First-principles data

Calculations on an extra Rh atom in amorphous SiO2 (charge +3, Fermi level at mid-gap, mean over cells' lowest sites) with r²SCAN (remark: not checked against measurements; a learned potential made the glass) yield a solution energy referenced to bulk Rh of 10.42 eV and an E$_{sol}$ vs. isolated Rh atom of 5.01 eV. Calculations on gas-phase elimination of the SiH$_3$⁻ anion from PH$_2$(SiH$_3$)⁻ to leave PH$_2$ with ωB97M-V//ωB97X-D3(BJ) (remark: not checked against measurements; the ion is at best metastable) yield a dissociation energy D_0 of 0.99 eV.